Calculated properties

monoclinic Ag2Cs2S4Th [C2/m, No. 12] was studied in HSE06 hybrid DFT, where its computed band gap Eg equals 2.40 eV.
Within DFT (PBEsol), diamond (C) is found to have a polycrystalline longitudinal elastic wave velocity vl of 18.03 km/s, an isotropic aggregate VS of 12.19 km/s and a Debye temperature (elastic) of 2226 K. As measured, it has a longitudinal speed of sound of 18 km/s (diamond, 293 K), a transverse speed of sound of 12.3 km/s (diamond, derived from measured elastic constants) and a Debye temperature of 1860 K (diamond, approximate).
W2AlC [P63/mmc] was studied in r2SCAN meta-GGA, where its length of lattice vector a equals 2.982 angstrom, its c lattice constant equals 13.68 angstrom, its mass density equals 12.83 g/cm³, its mean nearest-neighbour distance equals 2.286 angstrom, its shortest center-to-vertex distance in the Al coordination polyhedron equals 2.775 angstrom and its longest center-to-vertex distance in the Al coordination polyhedron equals 2.982 angstrom.
tetragonal Ir2PtTi3 [P4/mmm, No. 123] (-1.2% equibiaxial strain in (001)) was studied in r2SCAN meta-GGA (remark: without LO-TO splitting), where its highest optical phonon frequency at Γ equals 303 cm^-1.
Within r2SCAN meta-GGA, monoclinic BaBiCuTe3 [P2_1/m, No. 11] (remark: doubtful) is found to have a hole eff. mass (directional harmonic avg.) of 0.924 m₀.
trigonal AlInPSb [P3m1, No. 156] was studied in DFT (PBEsol), where its shear modulus (VRH average) equals 28.74 GPa, its E_VRH equals 74.14 GPa, its C11 equals 100.7 GPa, its C12 equals 42.00 GPa, its C13 equals 30.53 GPa and its C33 equals 121.8 GPa.
tetragonal Li2Na2SSe [P4mm, No. 99] was studied in r2SCAN+rVV10, where its formation energy equals -1.41 eV/atom.
Within MACE-MPA-0 (machine-learned potential), tetragonal AgGaSr2 [P4/mmm, No. 123] is found to have a compression modulus of 26 GPa.